Simulation summary

We ran PET-OMAD-S (machine-learned potential) on ordered InSb₀.₅P₀.₅ in P-4m2, tetragonal and found that its energy of mixing from InP and InSb in the F-43m structure is 42.94 meV/atom.